HCHO* decomposition to HCO* and H* on the (111) face of rhodium carrying 1.9 acetylacetonate groups per square nanometer, 1.57 nm² cell, acac: acetylacetonate by harmonic transition-state theory on optB88-vdW//rev-vdW-DF2 (remark: the same calculation in rev-vdW-DF2 missed its lab check on clean surfaces' barriers; any barrier to entering the layer is left out) => log10 of the reaction probability per collision from the gas (300 °C, if the layer doesn't block it) 0.0
BH3* → BH2* + H* on Ru(0001) precovered with 1.3 hfac nm⁻², 1.59 nm² cell, hfac: hexafluoroacetylacetonate by harmonic transition-state theory on rev-vdW-DF2 (remark: this method missed its lab check on clean surfaces' barriers; any barrier to entering the layer is left out) => log10 of the reaction probability per collision from the gas (300 °C, if the layer doesn't block it) 0.0